Calculated properties

Compound	Case	Theory	Remark	Zr 3d5/2 binding energy (referenced to the vacuum level of the adsorbate-free surface, calibrated to one measured line) [eV]
bare monoclinic ZrO2(-111)	surface Zr atom (bonded to 6 O, and to Cl of the adsorbate; 0.8 Å below the adsorbate-free surface's top heavy atom; one of 3 alike) beside the adsorbed product of the step SiCl3* → SiCl2* + Cl* (earlier: Si2Cl6 dissociates at its bond to SiCl3; SiCl3 = trichlorosilyl), coverage 0.75 per nm²	PBEsol ΔSCF on r2SCAN+rVV10 geometries	its lab check passed, but had no case like this; its calibration, in a metal, may not carry over; the product may have lower forms; less sure for a transition metal in a compound	186.30